Simulation summary

Q: What does r²SCAN ΔSCF give for the C_{Al}–Si_{Al} complex in alpha-Al2O3 (R-3c) (charge 0, atom: Al with 6 O at 1.86 to 2.19 Å and 1 C at 2.10 Å, 2.1 Å from the defect) (remark: such values missed their lab check, which had only other elements)?
A: The Al 2p BE shift vs. pristine crystal is -0.15 eV, the initial-state contribution to the Al 2p core-level shift relative to the perfect crystal is 0.01 eV and the final-state relaxation contribution to the Al 2p BE shift from the perfect-lattice value is -0.16 eV.

Q: What does harmonic transition-state theory on rev-vdW-DF2 give for the reaction Ti(C6H6)* → Ti* + C6H6* on N/Ti-terminated TiN(100) (remark: this method missed its lab check on barriers)?
A: The decadic logarithm of the forward rate coefficient in s⁻¹ at 200 °C is -6.2, the decadic logarithm of the forward rate coefficient in s⁻¹ at 300 °C is -2.8, the decadic logarithm of the forward rate coefficient in s⁻¹ at 400 °C is -0.3 and the log10 of the reverse rate constant in s⁻¹ at 300 °C, per site at unit coverages is 11.8.

Q: What does RPBE//r²SCAN+rVV10 give for the etch reaction LaCl3(s) + H(Me2amd)(g) → LaCl2(Me2amd)(g) + HCl(g) (Me2amd = N,N'-dimethylacetamidinate) of LaCl3 (bulk) (P63/m) (remark: only r2SCAN+rVV10 has a lab check's verdict)?
A: The overall reaction energy per atom removed is 1.79 eV.

Task: estimate the RPBE//r²SCAN+rVV10 result for the etch step CF4(g) → CF3 (on 1 O) + F (on 1 Ge) (CF4 breaking its C-F bond) on clean rutile GeO2(110) surface (cell area 1.07 nm²) (remark: not checked against measurements; sensitive to the slab's thickness).
Answer: E_act (adsorbed reactants → TS) 2.12 eV, barrier height relative to the separated reactants 2.34 eV, Ea,rev 2.71 eV and ΔE‡_overall (maximum of Ej − Ei with state j after state i) 2.34 eV

Task: estimate the optB88-vdW//rev-vdW-DF2 result for the surface step AlH(CH3)2(ads) → AlH(CH3)(ads) + CH3(ads) on Al/Ir-terminated IrAl(110) with a preadsorbed CH3 coverage of 7.8 nm⁻² (supercell area of 1.02 nm²) (remark: the same calculation in rev-vdW-DF2 missed its lab check on clean surfaces' barriers; the surface itself rearranges; the layer rearranges into a higher form than its reference, and a lower one may exist; the saddle has no imaginary mode on a rigid slab).
Answer: reverse reaction barrier with respect to separately adsorbed products 1.06 eV

Q: What does r²SCAN+rVV10 give for the band of the skeletal bend at C bonded to O and Ru (mixed with the skeletal bend at Ru bonded to seven C and O; antisymmetric Ru-C stretch of C bonded to O and Ru; the 2nd highest in wavenumber of 3 such; one mode per cell) at the reacting site before the step O-Ru(C5H5)(CO)2* + H2O → O-Ru(OH)(CO)2* + CpH (earlier: RuCpEt(CO)2 binds at O-H and loses Et as C2H6) on α-cristobalite SiO2(101) surface with 4.9 single silanol groups per nm² (1.6 nm² surface cell) (remark: such values missed their lab check in r2SCAN+rVV10)?
A: The harmonic frequency is 532 cm^-1 and the harmonic vibrational frequency upon H-to-D isotopic substitution is 531 cm^-1.

Task: estimate the r²SCAN+rVV10 result for the reaction Al-O + HF → Al-F + H-O of one molecule with one Al-O bond in glassy LaAlO3 (local environment of one typical 1.79 Å bond: 4 O around the attacked Al, 2 Al and 1 La around the leaving O, whose remaining bonds make 93° and 126° with that bond) (remark: a learned potential made the glass).
Answer: computed band gap Eg at Γ of the pristine host (no molecule present) 4.14 eV

Task: estimate the DFT (PBEsol) result for the band of the skeletal bend at CH bonded to two C and Ru (mixed with the antisymmetric Ru-C stretch of CH bonded to two C and Ru; the lower in wavenumber of 2 such; 2 modes per cell) at the reacting site after the step N-H* + RuCp2 → N-Ru(C5H5)* + CpH on β-Si3N4(0001) with 6.0 NH2 and 6.0 NH per nm² (1.5 nm² cell) (remark: such values missed their lab check in r2SCAN+rVV10; the product may have lower forms).
Answer: harmonic band position averaged over modes with intensities as weights 568 cm^-1

Task: estimate the rev-vdW-DF2 result for cyclo[CH2CH2CH2CHCH] adsorbed on Rh(100) (remark: this method missed its lab check on binding energies).
Answer: adsorption free energy in the harmonic approximation at 200 °C and 10 Pa -0.33 eV, adsorption free energy in the harmonic approximation at 300 °C and 10 Pa -0.06 eV and adsorption free energy in the harmonic approximation at 400 °C and 10 Pa 0.21 eV

Task: estimate the r²SCAN+rVV10 result for Co_3 on unpassivated Si(100) p(2×2) (buckled-dimer reconstruction) (putative global minimum, unreacted with the surface) (remark: this method missed its lab check; an atom lies within the surface; includes a change of depth between the clusters; the intact adatom is only metastable; rests on an intact structure that is metastable against reacting with the surface; the flat form isn't level).
Answer: E_(N−1) + E1 − EN (adsorbed clusters and isolated adatom) 0.40 eV

Q: What does PBEsol on HSE06 geometries give for W_{Ga} in monoclinic ZnGaInO4 (P2/m) (Ga and Zn ordered in rows, charge +1, spin 1, about Cs symmetry, nucleus: Ga with 4 O at 1.88 to 1.90 Å, 3.19 Å from the atom with the most spin) (remark: the isotropic part lacks core polarization)?
A: The ⁶⁹Ga isotropic hyperfine coupling is 197 MHz and the axial hyperfine coupling constant b of ⁶⁹Ga (with A∥ = a + 2b) is 2.20 MHz.

Task: estimate the LAK on r²SCAN geometries result for an O atom (bonded to 4 In; 3.01 Å from the defect) at an O vacancy holding two H (charge +2; as one H on metal and a hydroxyl; the missing O was bonded to 2 In and 1 Ga; nearest metals Ga at 1.8 Å, In at 2.3 Å, In at 2.9 Å, In at 3.7 Å and Ga at 3.7 Å) in amorphous InGaO_x (In/Ga = 1/1) (remark: such values missed their lab check; a learned potential made the glass).
Answer: ¹⁷O quadrupolar coupling constant C_Q -1.94 MHz

Task: estimate the HSE06 hybrid DFT result for the Al_{Si}–Ti_{Hf} complex in tetragonal HfSiO4 (I4_1/amd) (charge 0, spin 1/2, about Cs symmetry, nucleus: Al with 4 O at 1.70 to 1.83 Å, part of the defect, 1.83 Å from the atom with the most spin).
Answer: ∫(ρ↑ − ρ↓) dV over the atom's Voronoi cell -0.004 electrons, site-projected net spin of s character (PAW sphere) -0.002 electrons, l = 1 component of the spin population in the atom's PAW sphere -0.005 electrons and integrated d spin density inside the atomic PAW sphere 0.001 electrons

Q: What does HSE06 hybrid DFT give for a single O vacancy near where noncrystalline Al2O3 meets the (11-20) face of ZnO (at a depth of 0.6 Å in the ZnO from interface 2, with 1 Al + 3 Zn as nearest neighbors) (remark: one site in one model; this method missed its lab check)?
A: The A_iso(67Zn) of the atom with the highest spin population, q = +1 is 281.8 MHz.

Task: estimate the HSE06 hybrid DFT result for the Mg_{In}–N_{O} complex in c-In2O3 (lowest-energy structure taken separately for each charge) (remark: not checked against measurements).
Answer: V_rel (q = +2, EF = VBM) 4.7 Å^3 and relaxation volume in charge state +2 with the Fermi level at the conduction band minimum 16.6 Å^3

Q: What does transition-state theory on PBEsol give for an individual Ti atom on the (211) surface of W (remark: the same calculation in r2SCAN+rVV10 missed its lab check on barriers; the prefactor is assumed, and may be tenfold off)?
A: The exchange frequency per pathway with a surface atom at 25 °C is 8.9e-24 s⁻¹, the exchange frequency per pathway with a surface atom at 100 °C is 1.3e-16 s⁻¹, the exchange frequency per pathway with a surface atom at 250 °C is 1.9e-08 s⁻¹ and the exchange frequency per pathway with a surface atom at 400 °C is 0.00062 s⁻¹.

Q: What does DFT (PBEsol) give for rutile-type TiO2 with 1 Sc and 1 V substituted on the Ti sublattice per 16-formula-unit cell (minimum-energy configuration among those examined, no residual stress, sp. gr. Cm, rutile parent-cell axes (a ≤ b)) (remark: not checked against measurements; undoped rutile TiO2 comes out much too soft; includes local shifts around the defects)?
A: The average polar displacement of Ti along a is 0.003 Å, the polar displacement parallel to b averaged over titanium sites is 0.003 Å and the polar displacement parallel to c averaged over titanium sites is 0.026 Å.

Q: What does PBEsol ΔSCF on r²SCAN+rVV10 geometries give for a Ni atom (bonded to 4 C, and to 2 Al and 2 Ru of the surface) of intact adsorbed NiCp2 on clean RuAl(110) surface (adsorbed at an areal density of 1.00/nm²) (remark: its lab check passed, but had no case like this; partly dissociated, with a bond stretched by over 18%; its calibration, in a metal, may not carry over; less sure for a transition metal in a compound)?
A: The BE(Ni 2p3/2) relative to the Fermi edge with single-line experimental calibration is 852.49 eV.

Q: What does r2SCAN meta-GGA give for an O vacancy holding one H in amorphous In-Sn-Zn oxide (In:Sn:Zn = 1:1:1) (charge -1, with H bonded to Sn at 1.95 Å, Zn at 2.01 Å, Sn at 2.11 Å, and 2.49 Å from the nearest O) (remark: a learned potential made the glass; this method's wavenumbers just missed their lab check)?
A: The maximum harmonic vibrational wavenumber of H is 1194 cm^-1 and the Bader net charge on hydrogen is -0.51 e.

Task: estimate the r²SCAN+rVV10 result for a monoclinic P21/c HfO2 (001) film sandwiched between short-circuited Ir(110) electrodes (8 cation planes thick, clamped to the polar phase's lattice, twofold axis a along the polar phase's long axis, fcc Ir strained to fit the film, abrupt single-domain model, at the wider of its two interfaces) (remark: not checked against measurements).
Answer: surface density of contacts between the film's O and the electrode's Ir 6.4 per nm², d_min(O_film–Ir_electrode) 1.93 Å, mean contact distance between the film's oxygen and the electrode's iridium atoms 2.02 Å, surface density of contacts between the film's Hf and the electrode's Ir 22.9 per nm², d_min(Hf_film–Ir_electrode) 2.84 Å and mean contact distance between the film's hafnium and the electrode's iridium atoms 3.31 Å

Q: What does optB86b-vdW on r²SCAN geometries give for In_{Si} in cubic Mo3Si (Pm-3n) (element-rich limits at μi = μi(pure element) or where a vacancy formation energy reaches zero, other compounds neglected) (remark: not checked against measurements)?
A: The In impurity formation energy in the Mo-rich limit, referenced to bulk In is 0.87 eV and the In impurity formation energy in the Si-rich limit, referenced to bulk In is 2.09 eV.

Q: What does HSE06 ΔSCF on r²SCAN geometries give for the F_{O}–Y_{Zr} complex in zircon (ZrSiO4) (charge 0, atom: Y with 7 O at 2.16 to 2.40 Å and 1 F at 2.33 Å, part of the defect) (remark: such values missed their lab check, which had only other elements)?
A: The Y 3d BE shift referenced to the yttrium-on-zirconium defect with charge -1 is 0.60 eV.

Task: estimate the rev-vdW-DF2 result for an ordered monolayer of the alkyne C6H10 (R-C≡CH → RCC* + ½ H2, R = butyl) on bare Pt(111) substrate (coverage 5 molecules nm⁻², 1 per surface cell) (remark: this kind of calculation missed its lab check).
Answer: ML thickness (top atom of uncoated substrate to top atom of film, leaving out H) 6.0 Å

Q: What does r²SCAN-D4//ωB97X-D3(BJ) give for the gas-phase dissociative electron attachment e⁻ + ScEt2(NH2) → ScEt(NH2) + C2H5⁻ (remark: not checked against measurements)?
A: The thermochemical threshold at 0 K is 3.16 eV.

Q: What does r²SCAN molecular dynamics give for the recoil ejection of HfCl from the surface of aminated monoclinic HfO2(001), with 3.8 bridging NH2 and 3.8 bridging OH per nm², then modified (NH2 replaced by Cl: 3.8 per nm²) (one trajectory at a recoil energy of 14.53 eV, collective outward-normal kick to HfCl including bridging ligands, 5 Hf-O and 1 Cl-Hf surface bonds, Hf 2.26 Å below the highest atom, 1.06 nm² cell, 0 K) (remark: may be off, as the trajectory didn't conserve energy well)?
A: The ΔPE at 14.8 fs is 1.62 eV, the ΔPE at 31.3 fs is 3.73 eV, the ΔPE at 49.3 fs is 5.99 eV, the ΔPE at 71.8 fs is 8.15 eV, the ΔPE at 98.8 fs is 8.74 eV and the ΔPE at 132.25 fs is 9.35 eV.

Q: What does HSE06 hybrid DFT give for the Zr_{Sc}–v_{Sc} complex in cubic Sc2O3 (in the lowest-energy configuration along its migration path) (remark: a rival form or path lies close; not checked against measurements)?
A: The P_min (q = -2, EF at VBM), lowest principal value of the elastic dipole tensor Pij (P > 0 for expansion) is 7.4 eV, the elastic dipole tensor, middle principal component, q = -2, EF at VBM, positive if the defect expands the lattice is 8.4 eV and the largest principal value of the elastic dipole tensor in charge state -2 with the Fermi level at the VBM (positive for lattice expansion) is 15.8 eV.

Task: estimate the r²SCAN on r²SCAN+rVV10 geometries result for a Cl atom (bonded to 2 La of the surface; accepting an H bond from O) of reacted HCl (split into Cl (on La) and H (on O)) on clean hexagonal La2O3(0001) (adsorbed at an areal density of 0.83/nm²) (remark: other products may be lower; a little less sure, as it converged slowly).
Answer: final-state Bader charge of Cl, including the core-hole charge 0.01 e and gain in QTAIM electron population of the adsorbate due to the core hole (exaggerates the charge transfer) 0.20

Q: What does HSE06-D3(BJ)//r²SCAN+rVV10 give for the reaction SiH3* → SiH2* + H* (decomposition of an adsorbed fragment; the group's H moves to a surface Ge atom that is three or more bonds from its site, and its Si atom bonds to a surface Ge atom that is two bonds from its site) at the two atoms of one dimer (Ge-SiH3 and Ge-H) on otherwise clean Ge (001)-2×1 surface with +1.5% in-plane lattice strain (2.64 nm² supercell) (remark: not checked against measurements)?
A: The best-site reaction energy to the product, among the sites sampled is -0.12 eV.

Task: estimate the rev-vdW-DF2 result for subsurface interstitial Si under the Al-terminated Al3Ti(110) surface (1.4 Si atoms/nm², most stable site up to 2.15 Å deep) (remark: this method missed its lab check on pure metals; metastable, as a structure with a displaced host atom lies over 1 eV lower; reference state: metastable, as a structure with a displaced host atom lies lower).
Answer: ΔE relative to on-surface Si 1.44 eV

Q: What does r²SCAN+rVV10 give for the reaction CH3* → CH2* + H* (decomposition of an adsorbed fragment; the group's H moves to a surface C atom that is bonded to its site) at two bonded surface atoms (C-CH3 and bare C) on otherwise H-covered diamond(110) (1.07 nm² cell) (remark: its k-points omit Γ, so the gap may be too wide)?
A: The highest occupied level of the slab relative to the vacuum level before the reaction is -3.55 eV and the slab LUMO energy relative to vacuum before the reaction step is -1.21 eV.

Q: What does r²SCAN ΔSCF give for a random atom in amorphous GaZnO_x (Ga/Zn = 1/5) (without defects) (remark: not checked against measurements; a learned potential made the glass)?
A: The avg. ΔBE(Ga 2p) (14 sites, vs. mean Ga BE of the defect-free film) is 0.05 eV, the minimum ΔEB(Ga 2p) over 14 sites, referenced to the mean for Ga in the defect-free film is -0.29 eV, the highest of 14 site-resolved gallium 2p binding-energy shifts, with the gallium mean in the defect-free film taken as zero is 0.21 eV, the Ga 2p XPS BE shift variability between sites (1 SD, n = 14) is 0.15 eV, the avg. ΔBE(O 1s) (56 sites, vs. mean O BE of the defect-free film) is 0.11 eV and the minimum ΔEB(O 1s) over 56 sites, referenced to the mean for O in the defect-free film is -0.54 eV.

Q: What does LC-ωPBE-D3(BJ)/SMD//B3LYP-D4 with no outer waters give for the reaction [Mo(OH)4(H2O)2] + C6H8O7 ⇌ [Mo(C6H6O7)(OH)2(H2O)] + 3 H2O in aqueous solution (ligand, in any protonation state: citrate) (remark: not checked against measurements, and ωB97M-V/SMD's mean absolute error on binding constants is 9.3 log units)?
A: The log10 equilibrium constant (25 °C) is 14.3.